Simulation summary

crystal  symmetry  system  theory  remark  defect formation energy [eV]
GaInSc2O6  R3  neutral interstitial gallium (Ga_i), relative to the pure elements, supercell of 40 atoms  DFT (r2SCAN)  -  6.05
Au3Ag3Sn2  Amm2  neutral Au vacancy (site 1 of 2), 32-atom cell, from the pure elements  DFT (PBE)  doubtful  0.20
AlGaO3  R32  neutral vacancy on the aluminum sublattice (V_Al), relative to the pure elements, supercell of 40 atoms  DFT (PBEsol)  -  12.22
ZrHfGe2O8  P422  neutral zirconium antisite on the germanium site (Zr_Ge), relative to the pure elements, supercell of 24 atoms  DFT (PBE)  doubtful: it includes the strain energy of another functional's geometry  -4.60
GeSb2SeTe3  -  neutral vacancy on the tellurium sublattice (V_Te) (next to 3 Ge and 3 Sb) in a sheet, relative to the pure elements, supercell of 28 atoms  DFT (PBEsol)  doubtful  1.68
cubic strontium difluoride  Fm-3m  neutral vacancy on the fluorine sublattice (V_F), 24-site supercell, μ_F at the F-rich limit  DFT (PBEsol)  -  6.54
K2TaNbO6  Fm-3m  neutral K interstitial, 30-atom cell, from the pure elements  DFT (PBE)  -  5.31
Ga3InP3As  P1  neutral interstitial indium (In_i), relative to the pure elements, supercell of 32 atoms  DFT (PBEsol)  -  4.05